Computed values

- HfZrO4 [Pc], Rh on Hf's site, net spin 1 μB at charge -4 and 0 μB at charge -5, in a metastable form at charge -4: r2SCAN (remark: it has rearranged away from the named sites; one charge is never the lowest (negative U); the host also self-traps holes; such values missed their lab check) emission width at 0 K (hole capture at charge -5) 0.47 eV
- zinc-blende gallium arsenide, O at the As position paired with an As vacancy (OAs–VAs), net spin moment: 0 μB for charge 0, 1 μB for charge -1: DD-r2SCAN (remark: one charge is never the lowest (negative U); the same atoms are lower as another defect; such values missed their lab check) emission width at 0 K (hole capture at charge -1) 0.16 eV
- diamond-cubic Ge [Fd-3m], B on Ge's site next to S on Ge's site, net spin 0 μB at charge +1 and 1 μB at charge 0: HISS (remark: such values missed their lab check) emission width at 0 K (hole capture at charge 0) 0.13 eV
- m-hafnium oxide, N at the O position paired with N at the O position (NO–NO), on O bonded to 3 Hf at 2.08 Å on average and O bonded to 3 Hf at 2.08 Å on average, magnetization 0 μB per cell at charge 0 and 1 μB per cell at charge -1, not the lowest-energy form at charge -1: DD-r2SCAN (remark: it has rearranged away from the named sites; one charge is never the lowest (negative U); the host also self-traps holes; such values missed their lab check) emission width at 0 K (hole capture at charge -1) 0.52 eV
- silicon-I, N at a substitutional site paired with Sn at a substitutional site (NSi–SnSi), net spin moment: 1 μB for charge 0, 0 μB for charge -1: HSE06 (remark: such values missed their lab check) emission width at 0 K (hole capture at charge -1) 0.19 eV
- zinc-blende InP [F-43m], Rh on In's site, net spin 1 μB at charge +1 and 2 μB at charge 0: HSE06 (remark: the spin is unsure; such values missed their lab check) emission width at 0 K (electron capture at charge +1) 0.14 eV, emission width at 0 K (hole capture at charge 0) 0.13 eV
- zircon-type hafnium silicate, Ni at the Hf position (NiHf), net spin moment: 3 μB for charge -1, 2 μB for charge -2: r2SCAN (remark: such values missed their lab check) emission width at 0 K (electron capture at charge -1) 0.54 eV
- wurtzite GaN [P63mc], F on N's site next to Mn on Ga's site, net spin 4 μB at charge +2 and 5 μB at charge +1: r2SCAN (remark: such values missed their lab check) emission width at 0 K (electron capture at charge +2) 0.45 eV
- β-gallium oxide, Rh at the Ga position (RhGa), at the Ga site with 6 O neighbors (average distance 2.00 Å), spin moment 1 μB in the +1 charge state and 0 μB in the 0 charge state: HSE06 (remark: such values missed their lab check) emission width at 0 K (electron capture at charge +1) 0.52 eV
- monoclinic zirconia [P2_1/c, #14], N interstitial defect (N_i), net spin moment: 0 μB for charge -1, 1 μB for charge -2: r2SCAN (remark: a lower electronic state was found; one charge is never the lowest (negative U); one vibration describes it poorly; the host also self-traps holes; such values missed their lab check) emission width at 0 K (hole capture at charge -2) 0.45 eV
- zinc-blende Si0.5Ge0.5, B at the Ge position paired with a Ge vacancy (BGe–VGe), ordered compound, not a random alloy, M_tot(q = -1) = 0 μB, M_tot(q = -2) = 1 μB, q = -1 in a local, not global, energy minimum: HSE06 (remark: the same atoms are lower as another defect; the spin is unsure; the pair isn't bound at some charges; such values missed their lab check) emission width at 0 K (electron capture at charge -1) 0.11 eV, emission width at 0 K (hole capture at charge -2) 0.14 eV
- alpha-Al2O3 [R-3c], Si on Al's site next to interstitial H, net spin 1 μB at charge -1 and 0 μB at charge -2, in a metastable form at charge -1: HSE06 (remark: it has rearranged away from the named sites; such values missed their lab check) emission width at 0 K (hole capture at charge -2) 0.87 eV